| Formula | Symmetry | Case | Theory | Calculated bandgap energy [eV] |
|---|---|---|---|---|
| Ba2As | I4/mmm | (100) plane strained biaxially by -1.5% | DFT (PBEsol) | 0.0 |